First-principles data

We ran GGA-PBEsol on WSiC2 (space group P3m1) (P = 8 GPa) and found that its calculated band gap is 0.00 eV. We ran HSE on a sheet of BiSb3S6 (+1.6% biaxial strain in its plane) and found that its calculated band gap is 1.11 eV.